Computed values

compound, case, method, remark, result
free-standing (010) slab of polar orthorhombic (Pca21) Hf0.5Zr0.5O2 with 6 cation layers, "polar axis c, Hf and Zr in alternate planes, 2×1 cell, bare, doped with 1 Ti for Hf per 53 Å² cell, dopants in the middle layers", r2SCAN+rVV10, not checked against measurements, solution energy (taking up rutile TiO2 and giving off monoclinic HfO2) 0.029 eV per Ti; magnitude of the change on doping in the vacuum-level step 0.20 eV
free-standing (010) slab of polar orthorhombic (Pca21) ZrO2 with 6 cation layers, "spontaneous polarization along c, 2×1 cell, bare surfaces, 1 Zr replaced by Ti per 54 Å² cell, dopants in the outermost cation plane", LDA on r2SCAN+rVV10 geometries, not checked against measurements, solution energy (taking up rutile TiO2 and giving off monoclinic ZrO2) -0.470 eV per Ti; change on doping in the vacuum-level step (face near the dopants minus far face) -0.13 eV